Simulation summary

## Ga7LiNb10 in Cm, distant dopant pair
HSE06 results
remark: doubtful: it includes the strain energy of another functional's geometry
interaction energy of the pair (negative for attraction): -1.147 eV

## ReSi5N8 in P1, pair in the middle configuration
LDA results
remark: doubtful: it includes the strain energy of another functional's geometry
interaction energy of the pair (negative for attraction): -1.224 eV